Simulation summary

r2SCAN on r2SCAN+rVV10 geometries gives a surface Si atom (bonded to H and 2 Si, and to Sn of the adsorbate; level with the adsorbate-free surface's top heavy atom) beside reacted SnCl4 (split into Cl3Sn (on Si) and Cl (on Si)) on H-covered Si(100)-p(2×1) with all dimers doubly occupied (one H per dimer Si) (coverage 0.85 per nm²) (remark: other products may be lower) a Q_Bader of Si (ground state) of 0.45 e and a net Bader charge of the core-ionized silicon atom, core-hole charge included of -0.54 e.